ωB97X-D3(BJ) gives gaseous Cu(acac)(C2H4) (name: (acetylacetonato)(ethylene)copper) a zero-point vibrational energy (ZPVE) of 4.559 eV.
ωB97X-D3(BJ) predicts that gaseous ZnMe(NEtMe) (name: (ethylmethylamido)(methyl)zinc) has a zero-point vibrational energy (ZPVE) of 3.969 eV.